CoCp2 adsorbed on Ru(0001), with a full layer of H in fcc hollows, undissociated, 0.99 molecules/nm²
functional: r2SCAN+rVV10
Bader charge on the adsorbate (net, positive for electron loss): 0.50 e
ΔΦ: -2.49 eV
absolute Hirshfeld spin moment of the adsorbate: 0.40 μ_B

CH2C adsorbed on Hf/N-terminated HfN(100)
functional: rev-vdW-DF2
remark: the program warned about an electronic state
Bader charge on the adsorbate (net): -1.03 e
ΔΦ upon adsorption (1 adsorbate per 1.03 nm²): 0.25 eV
ω_max of the adsorbate (harmonic): 2979 cm⁻¹

SiCl2 adsorbed on a free monolayer of MoS2, coverage 0.72 per nm², intact
functional: r2SCAN+rVV10
Bader charge on the adsorbate (net, positive for electron loss): -0.01 e
vacuum level shift upon adsorption: 0.35 eV

HfCp2Cl2 adsorbed on amorphous HfO2 with 6.7 OH per nm², undissociated, 0.84 molecules/nm²
functional: r2SCAN+rVV10
remark: one small patch, and a learned potential made the glass
Bader charge on the adsorbate (net, positive for electron loss): 0.00 e
vacuum level shift upon adsorption: -0.44 eV

CC(CF3)O adsorbate on Rh(211)
functional: rev-vdW-DF2
Bader charge on the adsorbate (net): -0.84 e
ΔΦ upon adsorption (1 adsorbate per 1.07 nm²): 0.36 eV
ω_max of the adsorbate (harmonic): 1238 cm⁻¹

BH3 adsorbed on Ir(111) precovered with 13.6 F per nm², 1.03 nm² cell
functional: rev-vdW-DF2
Bader charge on the adsorbate (net): 0.13 e
Δφ on adsorption: -0.20 eV
ω_max of the adsorbate (harmonic): 2465 cm⁻¹

surface-bound CN on aluminum-terminated RuAl(100)
functional: rev-vdW-DF2
Bader charge on the adsorbate (net): -0.94 e
ΔΦ upon adsorption (1 adsorbate per 1.07 nm²): 1.36 eV
ω_max of the adsorbate (harmonic): 2152 cm⁻¹

Rh(CH3C(CH2)CH3)(CO)2 adsorbed on the Al/Rh-terminated RhAl(110) surface
functional: rev-vdW-DF2
Bader charge on the adsorbate (net): -0.97 e
ΔΦ upon adsorption (1 adsorbate per 1.01 nm²): -0.37 eV
ω_max of the adsorbate (harmonic): 3140 cm⁻¹

adsorbed CH4 on NiAl(110) (mixed Al/Ni termination, CH3 precoverage 8.5 nm⁻²), slab area 0.94 × 10⁻¹⁴ cm² per cell
functional: rev-vdW-DF2
Bader charge on the adsorbate (net): -0.01 e
Δφ on adsorption: -0.04 eV
ω_max of the adsorbate (harmonic): 3059 cm⁻¹

In(acac)3 adsorbed on bare bixbyite In2O3(111), undissociated, 0.56 molecules/nm²
functional: r2SCAN+rVV10
remark: partly dissociated, with a bond stretched by over 18%
Bader charge on the adsorbate (net, positive for electron loss): -0.04 e
vacuum level shift upon adsorption: -1.15 eV

SiCl2N(CH3)2 adsorbed on the Si-terminated TiSi(210) surface (b < c < a)
functional: rev-vdW-DF2
Bader charge on the adsorbate (net): -0.70 e
ΔΦ upon adsorption (1 adsorbate per 0.97 nm²): -0.04 eV
ω_max of the adsorbate (harmonic): 3040 cm⁻¹

Mo(NMe2)4 adsorbed on Mo(110), with half a layer of O in threefold hollows (2×1), undissociated, 0.89 molecules/nm²
functional: r2SCAN+rVV10
Bader charge on the adsorbate (net, positive for electron loss): 0.54 e
ΔΦ: -2.15 eV
absolute Hirshfeld spin moment of the adsorbate: 1.27 μ_B

Sn(NMe2)4 adsorbed on TiN(111), with a full layer of NH in the places of the next N, undissociated, 1.08 molecules/nm²
functional: r2SCAN+rVV10
remark: an idealized termination
Bader charge on the adsorbate (net, positive for electron loss): 0.01 e
ΔΦ: -0.19 eV

CH4 adsorbed on α-cristobalite SiO2(101) with 2.4 OSiMe3 and 2.4 OH per nm², coverage 0.61 per nm², intact
functional: r2SCAN+rVV10
remark: one of several forms of this termination
Bader charge on the adsorbate (net, positive for electron loss): 0.00 e
vacuum level shift upon adsorption: 0.01 eV

CH3CH(CH3)N adsorbed on Ni(111)
functional: rev-vdW-DF2
Bader charge on the adsorbate (net): -0.52 e
ΔΦ upon adsorption (1 adsorbate per 0.85 nm²): -0.72 eV
ω_max of the adsorbate (harmonic): 3015 cm⁻¹

adsorbed N2 on Si(110):H with every surface Si site bearing one H, undissociated, 0.80 molecules/nm²
functional: r2SCAN+rVV10
Bader charge on the adsorbate (net, positive for electron loss): -0.01 e
vacuum level shift upon adsorption: -0.01 eV

pyridine adsorbed on Si0.5Ge0.5(100)-(2×1), with one Cl on each dimer atom, coverage 0.82 per nm², intact
functional: r2SCAN+rVV10
remark: one random arrangement of the alloy; a bond of the surface opens
Bader charge on the adsorbate (net, positive for electron loss): 0.19 e
vacuum level shift upon adsorption: -1.47 eV

NH on bare TiO2 anatase (101), undissociated, 0.86 molecules/nm²
functional: r2SCAN+rVV10
remark: a bond of the surface opens
Bader charge on the adsorbate (net, positive for electron loss): -0.28 e
vacuum level shift upon adsorption: 0.07 eV
absolute Hirshfeld spin moment of the adsorbate: 0.00 μ_B

adsorbed CF3COOH on a bare β-Mo2N (001) surface, undissociated, 0.69 molecules/nm²
functional: r2SCAN+rVV10
remark: the surface is metastable, as it has a lower form
Bader charge on the adsorbate (net, positive for electron loss): -1.13 e
ΔΦ: 0.43 eV

SiCl4 adsorbed on bare MgO(100), coverage 0.71 per nm², intact
functional: r2SCAN+rVV10
remark: a bond of the surface opens
Bader charge on the adsorbate (net, positive for electron loss): -0.14 e
vacuum level shift upon adsorption: 0.94 eV

surface-bound Ta(CH3O)2 on silicon-terminated TaSi2(10-12)
functional: rev-vdW-DF2
Bader charge on the adsorbate (net): 0.18 e
ΔΦ upon adsorption (1 adsorbate per 1.53 nm²): -0.72 eV
ω_max of the adsorbate (harmonic): 3041 cm⁻¹

TaCl5 adsorbed on hydroxylated bixbyite Y2O3(111), with 3.1 bridging OH per nm², coverage 0.52 per nm², intact
functional: r2SCAN+rVV10
remark: at best metastable, as a reacted form is lower in r2SCAN+rVV10; a bond of the surface opens
Bader charge on the adsorbate (net, positive for electron loss): -0.51 e
vacuum level shift upon adsorption: 1.24 eV

[AlMe2(OiPr)]2 adsorbed on bare Cu(111), undissociated, 0.67 molecules/nm²
functional: r2SCAN+rVV10
Bader charge on the adsorbate (net, positive for electron loss): 0.04 e
ΔΦ: -0.65 eV

Si(OEt)4 adsorbed on bare InP(110), undissociated, 0.68 molecules/nm²
functional: r2SCAN+rVV10
Bader charge on the adsorbate (net, positive for electron loss): -0.04 e
vacuum level shift upon adsorption: -1.17 eV